First-principles data

crystal & symmetry & case & method & remark & result \\
\hline
(001)-oriented AuNb₄ surface & C2/m & 5.4 Å film & DFT (LDA) & - & average DOS within approximately ±0.2 eV of the Fermi level 1.226 states/eV per atom \\
Y3PdAg2 & P4/mmm & (110) surface, 10.0 Å film & r²SCAN+SOC & - & average DOS within approximately ±0.2 eV of the Fermi level 0.783 states/eV per atom \\
(112̄0)-oriented Ni₂CoSr surface & R3̄m & 6.0 Å film & DFT (PBEsol) & - & average DOS within approximately ±0.2 eV of the Fermi level 1.282 states/eV per atom; spin polarization ratio near the Fermi energy -63.45 %; largest on-site spin moment 1.747 μ_B \\
TiTa2Mo6 & P-31m & (10-10) surface, 13.3 Å film & DFT (r2SCAN) & - & average DOS within approximately ±0.2 eV of the Fermi level 0.767 states/eV per atom \\
Sc4PtCu2Al & R-3m & - & DFT (r2SCAN) & - & average DOS within approximately ±0.2 eV of the Fermi level 0.670 states/eV per atom \\
(112̄0)-oriented VNbCSn surface & P6̄m2 & 6.3 Å film & DFT (PBEsol) & - & average DOS within approximately ±0.2 eV of the Fermi level 0.832 states/eV per atom \\
(110)-oriented CoFe₃Mn surface & Imm2 & 7.9 Å film & mBEEF & - & average DOS within approximately ±0.2 eV of the Fermi level 1.208 states/eV per atom; spin polarization ratio near the Fermi energy -43.84 %; largest on-site spin moment 3.414 μ_B \\
(110)-oriented GaSrBa₂ surface & P4/mmm & 5.8 Å film & DFT (r2SCAN) & - & average DOS within approximately ±0.2 eV of the Fermi level 1.063 states/eV per atom \\
(101)-oriented RuW₂Ta₃ surface & P4/mmm & 12.1 Å film & r²SCAN+SOC & - & average DOS within approximately ±0.2 eV of the Fermi level 0.622 states/eV per atom \\
IrMgGe & P6̄2m & - & BLYP & doubtful & average DOS within approximately ±0.2 eV of the Fermi level 0.334 states/eV per atom \\
Cs2NbBr2I4 & C2/m & (110) surface, 13.6 Å film & DFT (r2SCAN) & - & average DOS within approximately ±0.2 eV of the Fermi level 1.102 states/eV per atom \\
Al₃CuNi₂Y₃ & - & (101̄0)-oriented film, about 12 Å thick (on the ordered crystal's own axes), with La for the outermost Y & hybrid DFT (HSE06) & - & average DOS within approximately ±0.2 eV of the Fermi level 0.579 states/eV per atom \\
(100)-oriented CuSr₂O₂ClI surface & I4mm & 4.0 Å film & BEEF-vdW & - & average DOS within approximately ±0.2 eV of the Fermi level 0.209 states/eV per atom \\
(111)-oriented antifluorite IrK₂Br₆ surface & - & 5.9 Å film & BEEF-vdW & - & average DOS within approximately ±0.2 eV of the Fermi level 1.222 states/eV per atom \\
InPt₅ & - & (010)-oriented film, about 12 Å thick, with Ni for the outermost Pt & HISS & - & average DOS within approximately ±0.2 eV of the Fermi level 0.292 states/eV per atom; spin polarization ratio near the Fermi energy 12.10 %; largest on-site spin moment 0.945 μ_B \\
(110)-oriented Ni₄Rh surface & I4/m & 4.0 Å film & hybrid DFT (HSE06) & doubtful: the cells may be in different spin or electronic states, so their differences needn't come from the stated change & average DOS within approximately ±0.2 eV of the Fermi level 0.187 states/eV per atom; spin polarization ratio near the Fermi energy 66.85 %; largest on-site spin moment 1.187 μ_B \\
Co2Ag3Al3 & Cm & (010) surface, 7.2 Å film & hybrid DFT (HSE06) & - & average DOS within approximately ±0.2 eV of the Fermi level 0.266 states/eV per atom; spin polarization ratio near the Fermi energy -2.56 %; largest on-site spin moment 1.990 μ_B \\
TiCo & Cmcm & (001) surface, 7.9 Å film & vdW-DF3-opt1 & - & average DOS within approximately ±0.2 eV of the Fermi level 0.895 states/eV per atom \\
Co3PdNi2 & P-6m2 & (11-20) surface, 7.6 Å film & hybrid DFT (HSE06) & - & average DOS within approximately ±0.2 eV of the Fermi level 0.214 states/eV per atom; spin polarization ratio near the Fermi energy 3.42 % \\
Mg2PdAl & P63/mmc & (11-20) surface, 10.9 Å film & hybrid DFT (HSE06) & - & average DOS within approximately ±0.2 eV of the Fermi level 0.416 states/eV per atom \\
(001)-oriented ordered Ta₀.₈Nb₀.₂ surface & I4/m & 8.2 Å film & DFT (PBEsol) & doubtful & average DOS within approximately ±0.2 eV of the Fermi level 0.761 states/eV per atom \\
(101)-oriented CoIrGe₄ surface & P4/mmm & 13.3 Å film & DFT (LDA) & - & average DOS within approximately ±0.2 eV of the Fermi level 0.483 states/eV per atom \\
(100)-oriented Pt₂ThB₂C surface & I4/mmm & 7.6 Å film & SOGGA & - & average DOS within approximately ±0.2 eV of the Fermi level 0.715 states/eV per atom \\
Co₅Ta₄ & I4/mmm & - & MVS & - & average DOS within approximately ±0.2 eV of the Fermi level 0.936 states/eV per atom \\